With r2SCAN+rVV10, we obtain for potassium metathiosilicate (#12) a ΔEf of -1.31 eV/atom. Calculations on YAgAl (#44) with r2SCAN yield a total magnetic moment per atom of 0.00 μB/atom. Measurements on WO3 (phase not stated) find a band gap of 2.8 eV (orthorhombic). Calculations on tungsten trioxide (#72) with HSE06 yield a calculated electronic band gap of 2.43 eV. Calculations on GdScWO6 (#13) with r2SCAN+U yield a volumetric mass density of 7.33 g/cm³ and a decomposition energy (negative if stable) of 7 meV/atom.